Calculated properties

* silicon, (N_Si + Al_Si) complex, charge -1, spin 1/2, about Cs symmetry, nucleus: Si with 4 Si at 2.35 to 2.36 Å, 3.77 Å from the atom with the most spin: r²SCAN on HSE06 geometries Voronoi spin population of the atom 0.031 electrons
* 4H-silicon carbide (P63mc, #186), Cr_Si, 4H polytype, charge +1, spin 1/2, on the hexagonal site of Si, about C1 symmetry, nucleus: Si with 4 C at 1.87 to 1.91 Å, 3.11 Å from the atom with the most spin: HSE Voronoi spin population of the atom 0.010 electrons, N_s↑ − N_s↓ in the atom's PAW sphere 0.003 electrons, site-projected net spin of p character (PAW sphere) 0.006 electrons